Computed values

r2SCAN meta-GGA predicts that a Ga atom (bonded to 4 O; 2.88 Å from the defect) at interstitial H (charge -1; as a hydroxyl; nearest metals Ga at 2.4 Å, In at 2.5 Å, In at 2.6 Å, Ga at 2.9 Å and In at 3.1 Å) in amorphous indium gallium zinc oxide with an atomic ratio of In:Ga:Zn = 3:1:1 (remark: such values missed their lab check; a learned potential made the glass; it may ionize in a larger cell; metals trap two of the electrons, and in HSE06 such forms are almost never as stable as charge +1; includes a lasting rearrangement of the glass) has a ⁷¹Ga QCC (C_Q) of -18.9 MHz and an EFG tensor asymmetry of 0.66. r2SCAN+rVV10 on r2SCAN geometries gives the recoil ejection of MoS from the surface of initially clean Mo(110) surface with S at a coverage of 7.2 × 10¹⁴ cm⁻² (outward-normal kick to the whole MoS group incl. shared ligands, 10 Mo-Mo, 1 Mo-S and 3 S-Mo bonds to the surface, Mo 1.72 Å below the highest atom, 0.84 nm² cell, 0 K) (remark: the same calculation in r2SCAN missed its lab check on differences between elements' cohesive energies) an energy to remove a neutral MoS fragment to infinity without any relaxation of 10.83 eV. DD-RSH-CAM predicts that a Mn_Cd center in zinc-blende CdS in F-43m (remark: this method missed its lab check) has an only stable charge state of 0.00 e. r2SCAN ΔSCF on r2SCAN+rVV10 geometries gives a Si atom (bonded to 3 H and N, and to O and Hf of the surface) of intact adsorbed trisilylamine on bare (001) surface of monoclinic HfO2 (0.95 nm⁻² coverage) (remark: not checked against measurements; the surface is metastable, as it has a lower form; at best metastable, as a reacted form is lower; a bond of the surface opens) a shift in Si 2p3/2 binding energy from that of Si bonded to 3 H and N in SiH3(NSi2H6) vapor of 0.12 eV, an initial-state part of the Si 2p3/2 binding-energy shift relative to Si bonded to 3 H and N in gas-phase SiH3(NSi2H6) of 1.74 eV and a final-state (screening) contribution to the Si 2p3/2 core-level shift relative to Si bonded to 3 H and N in gaseous SiH3(NSi2H6) of -1.62 eV. r2SCAN meta-GGA gives a freestanding 2.97-nm-thick (111)-oriented thin film of OsSi in Pm-3m (35 atomic planes, top and bottom surfaces terminated by silicon) a N(EF) of 0.153 states/(eV atom). r2SCAN meta-GGA gives a single interstitial Ti atom in a-Si4O5N2 (cell average, taking the minimum-energy configuration from each cell) (remark: not checked against measurements; a learned potential made the glass) a trap level Et − Ev (+/0) of 2.01 eV. r2SCAN + harmonic transition-state theory gives diffusion of interstitial N in IrO2 in P42/mnm (resting configuration: N substitutes for O and expels it, in 1 bar NH3 + 1 bar H2, ideal dilute solution without compound formation) (remark: not checked against measurements) a log10 permeability in atoms/(m·s) at 100 °C of -72.0, a log10 permeability in atoms/(m·s) at 400 °C of -29.1 and a log10 permeability in atoms/(m·s) at 800 °C of -9.1. PBEsol with a finer k-mesh on r2SCAN+rVV10 geometries gives the short-circuited Rh(110)/Pca2_1-Hf0.5Zr0.5O2(001)/Rh(110) heterostructure (film thickness 8 cation planes, chemically ordered alloy, face-centered cubic rhodium strained in-plane to match the film, atomically sharp interfaces, single-domain state, P measured from cubic fluorite) (remark: the same calculation in r2SCAN+rVV10 missed its lab check; includes any change in the interface's bonding) an electron barrier change ΔΦn upon polarization switching (away from the electrode minus toward it) of -0.40 eV. r2SCAN+rVV10//rev-vdW-DF2 predicts that the reaction NH3* + I* → NH2* + HI* on W(110) (remark: not checked against measurements) has an energy change of the surface reaction, each species adsorbed on its own of 1.65 eV. r2SCAN+rVV10 predicts that a surface Al atom (bonded to 6 Al, and to Cl of the adsorbate; 0.3 Å above the adsorbate-free surface's top heavy atom) beside the adsorbed product of the step TaCl5 → TaCl4* + Cl* on clean Al(111) surface (0.91 nm⁻² coverage) (remark: the product may have lower forms) has a smallest bond length d(Al–Al) of 2.82 Å, a maximum Al–Al bond length of 2.87 Å and an aluminum–chlorine bond distance to the adsorbate of 2.18 Å. r2SCAN+rVV10 gives one He atom in a-LaAlO3 (at one cell's lowest site, centred 2.56 Å from the nearest atom of the undisturbed glass, closest contacts He to O 2.62 Å and He to O 2.62 Å) (remark: not checked against measurements; a learned potential made the glass) a solution energy (relative to the free gas, negative if bound) of 0.16 eV and a zero-point energy correction to the solution energy of 0.05 eV. DD-PBE0 on HSE06 geometries predicts that a Pb_Si center in low quartz (SiO2) (charge state -1, total spin 1/2, approximate point group C1) has a total net spin on oxygen atoms of 0.64 electrons, a total net spin on lead atoms of 0.35 electrons and a total net spin on silicon atoms of 0.01 electrons. RPBE gives Sn substituting for Si at the (211) twin boundary in C11b WSi2 (one solute atom per 0.85 nm²) (remark: not checked against measurements) a change in Griffith work of interfacial separation per solute atom (Rice-Wang, negative if embrittling), solute at the energetically preferred site on either fracture surface of -1.27 eV. r2SCAN with half a core hole gives an O atom (neighbours Ga at 1.93 Å (which has 4 O), Ga at 1.95 Å (5 O), Ga at 1.95 Å (3 O), Zn at 2.37 Å (6 O); 2.67 Å from the defect) at an O vacancy (charge 0; the missing O was bonded to 3 Ga; nearest metals Ga at 1.5 Å, Ga at 1.6 Å, Ga at 2.8 Å, Ga at 3.1 Å and Ga at 3.7 Å) in amorphous Ga-Zn-O with Ga:Zn = 5:1 (1 eV broadening, energies calibrated against the measured ZnO peak) (remark: not checked against measurements; a learned potential made the glass) an oxygen K-edge photoabsorption cross section at peak 1 of 3 of 1.24 Mb, a σ_peak (O K-edge, 2nd of 3 peaks) of 1.06 Mb and a photoabsorption cross-section σ at the 3rd of 3 O K-edge peaks of 1.15 Mb. PBEsol ΔSCF on r2SCAN+rVV10 geometries predicts that a surface Ir atom (bonded to 9 Ir, and to N of the adsorbate; 1.1 Å below the adsorbate-free surface's top heavy atom) beside intact adsorbed tBuNH2 on Ir(111) surface with a 1/4 ML (2×2) oxygen overlayer in fcc hollow sites (0.98 nm⁻² coverage) (remark: its lab check passed, but had no case like this) has a BE(Ir 4f7/2) relative to the Fermi edge with single-line experimental calibration of 60.49 eV and an iridium 4f7/2 core-electron binding energy shift (ΔCEBE) from the same level in the substrate of -0.31 eV. r2SCAN meta-GGA gives H_O in a-InSiO (In:Si = 14:1) (remark: a learned potential made the glass; not checked against measurements; only 6 of 12 sites gave a value) a site-to-site variation (standard deviation) of the reaction energy per H, vacancy (q = 0) filled from H2 gas to give the filled vacancy (q = +1), Fermi level at CBM of 0.24 eV. r2SCAN meta-GGA predicts that a F_i center in ZrC in Fm-3m (lowest-energy site, F kicks out C and occupies its site, F coordinated by 6 Zr and 1 C, host C displaced off-lattice, F referenced to gas-phase F2) (remark: not checked against measurements) has a solution energy without ZPE correction of -0.91 eV and a dissolution energy including zero-point vibrational energy of -0.89 eV. LDA on r2SCAN+rVV10 geometries predicts that a substrate-free Hf0.5Zr0.5O2 film with a thickness of 6 cation layers, cut parallel to the (111) plane of the polar Pca21 crystal (polar axis c, Hf and Zr in alternate planes, 1×2 cell, with 2 × (OH⁻ added on the positive face and H⁺ added on the negative face), doped with 1 Si for Hf per 91 Å² cell, dopants in the outermost cation layer at the polarization's positive face) (remark: the same calculation in r2SCAN+rVV10 missed its lab check; includes a lasting rearrangement of the host) has a seg. energy vs. mid-slab position (negative = favourable) of -1.619 eV per Si. DFT (PBEsol) gives the Ti-for-W substitution at the coincidence interface of Si-terminated 3C-SiC(111) on tetragonal WSi2(110) (0.71 nm² of interface per solute atom, surface cell ratio 4:9, relative rotation 0.2°, residual SiC strain -1.7% / -2.5%) (remark: the same calculation in r2SCAN missed its lab check; an idealized interface, with no sites tried inside the SiC; includes a transfer of charge that parted faces wouldn't have) a free-surface minus interface segregation energy per solute atom (Rice-Wang, negative = embrittling), with the solute on the SiC fracture surface of 1.50 eV. optB88-vdW//rev-vdW-DF2 gives the elementary step (CH3)2NNH2* → N(CH3)2* + NH2* on the Ru(0001) surface precovered by cyclohexa-1,3-diene (1.9 per nm²) (1.59 nm² cell, chd: 1,3-cyclohexadiene) (remark: the same calculation in rev-vdW-DF2 missed its lab check on clean surfaces' barriers) a forward activation barrier from the adsorbed reactant of 0.21 eV. r2SCAN+rVV10 predicts that the reaction Ge-S + H2S → Ge-SH + H-S of one molecule with one Ge-S bond in a-GeS2 (reactant geometry with the molecule by one typical bond, r(Ge–S) = 2.21 Å, θ(Ge–S–Ge) = 98°, CN(attacked Ge) = 4 S, CN(leaving S) = 2 Ge) (remark: a learned potential made the glass) has a Bader charge on Ge at the site of attack of 1.35 e, a QTAIM charge of the leaving S atom of -0.71 e, a q_Bader(S of the molecule) of 0.03 e and a transferred-H Bader charge of -0.02 e. rev-vdW-DF2 predicts that AlCl on the Al/Rh-terminated (110) surface of RhAl at an initial O coverage of 8.9 atoms nm⁻² (1.01 nm² surface supercell) (remark: the surface itself rearranges; the layer rearranges into a higher form than its reference, and a lower one may exist; may include a further rebuilding of the surface) has a net QTAIM charge on the adsorbate of 1.69 e, a work function change upon adsorption, ΔΦ of 0.51 eV and a highest harmonic wavenumber of the adsorbate of 610 1/cm. r2SCAN with semicore states predicts that a Zn atom (bonded to 4 O at 1.90 to 2.16 Å) in amorphous Ga-Zn-O with Ga:Zn = 1:5 (defect-free quenched configuration #6) (remark: such values missed their lab check; a learned potential made the glass) has a ⁶⁷Zn NQCC (C_Q) of -21.1 MHz. DFT (PBEsol) predicts that perovskite GdScO3 ((111) film at -2% biaxial strain, space group P21/c, pseudocubic axes a ≤ b ≤ c) (remark: the same calculation in r2SCAN+rVV10 missed its lab check; r2SCAN+rVV10 missed a lab check of how strain shifts anatase's soft mode) has an a-axis soft-mode frequency of 125 1/cm, a wavenumber of the soft transverse optical phonon polarised along b of 169 1/cm, a soft-mode frequency ωs in the c direction of 169 1/cm, a Δε_soft/ε_ion along a of 0.61, a Δε_soft/ε_ion along b of 0.26 and a Δε_soft/ε_ion along c of 0.26. DD-PBE0 on HSE06 geometries gives Mg_C-N_C in C in Fd-3m (net charge +1, S = 1 spin state, roughly trigonal (C_3v)) a total net spin on carbon atoms of 1.87 electrons, a total net spin on magnesium atoms of 0.13 electrons and a total net spin on nitrogen atoms of 0.00 electrons. rev-vdW-DF2 gives atomic P on the Si/Ti-terminated C54-TiSi2(131) surface (axes a < b < c, 1.4 P atoms/nm², most stable site) (remark: this method missed its lab check on pure metals) an adsorption energy of P relative to gas-phase PH3 − 3/2 H2 (negative = exothermic) of -1.79 eV. r2SCAN ΔSCF on HSE06 geometries predicts that a Ga atom (bonded to 5 O at 1.86 to 2.04 Å; 2.8 Å from the defect's centre; 1.0 Å into the amorphous InGa3Zn2O8 from the interface) at interstitial O (charge 0; 0.9 Å into the amorphous InGa3Zn2O8 from the interface) in a stack of bilayer of a-Al2O3 on top of a-InGa3Zn2O8 (remark: atoms' shifts narrowly missed their lab check; one small model of the interface) has a XPS binding-energy shift of Ga 2p from the same atom's defect-free value of 0.16 eV. HSE06 on r2SCAN geometries predicts that a Zn atom (bonded to 3 O; to 4 O without the defect; 2.22 Å from the defect) at an O vacancy holding one H (charge +1; as H on metal; the missing O was bonded to 1 Ga and 2 Zn; nearest metals Ga at 1.7 Å, Zn at 2.0 Å, Zn at 2.2 Å, Zn at 2.9 Å and Zn at 3.8 Å) in amorphous Ga-Zn-O with Ga:Zn = 1:1 (remark: such values missed their lab check; a learned potential made the glass) has a ⁶⁷Zn NQCC (C_Q) of 47.1 MHz. PBEsol at r2SCAN's lattice predicts that As_Ga-Be_Ga in zinc-blende GaAs in F-43m (charge +1, Cs symmetry, local vibrational mode: the 2nd highest of 3) has a harmonic vibrational frequency (64-site supercell, single k-point) of 481 1/cm. r2SCAN meta-GGA gives near-interface N vacancy in Si3N4/GaN(1-100) (0.5 Å from interface 2 on the GaN side, at a site with 3 Ga and 1 Si nearest neighbours) (remark: one site in one model; the same calculation in HSE06 missed its lab check) a disproportionation energy U_eff for 2 D^q → D^(q+1) + D^(q−1), q = 0 of 0.13 eV, a disproportionation energy U_eff for 2 D^q → D^(q+1) + D^(q−1), q = -1 of 1.61 eV and a disproportionation energy U_eff for 2 D^q → D^(q+1) + D^(q−1), q = -2 of -0.06 eV. rev-vdW-DF2 gives the dissociation of adsorbed AlH(CH3)2 into adsorbed AlH(CH3) and CH3 on the Al/Ni-terminated NiAl(110) surface already bearing 5.3 CH3 per nm² (0.94 nm² surface supercell) a dTS(Al-C), breaking bond of 2.94 Å, an imaginary frequency of the transition state (magnitude, rigid slab) of 44 1/cm, a net charge on the adsorbate at the saddle point (Bader partitioning) of 0.00 e and a zero-point energy correction to the forward activation energy of -0.01 eV. PBEsol on HSE06 geometries gives a Re_Ga center in β-Ga2O3 in C2/m (q = +3, S = 1/2, 6-fold coordinated Ga site with a mean O–Ga distance of 2.00 Å, approximate Cs symmetry) a total net spin on gallium atoms of 0.06 electrons, a total net spin on oxygen atoms of 0.27 electrons and a total net spin on rhenium atoms of 0.67 electrons.